First-principles data

[r2SCAN+rVV10] a single W adatom on monolayer h-BN under 1.5% of biaxial tension (remark: functionals disagree on its spin): shortest distance to an B atom at the transition state of the lowest-barrier hop = 2.71 Å, vertical distance above the clean surface's outermost atom at the saddle of the minimum-barrier hop = 2.75 Å, q_Bader(TS), lowest-barrier hop = 0.10 e, unsigned Hirshfeld spin moment of the adatom in the transition state for the easiest hop = 5.54 Bohr magnetons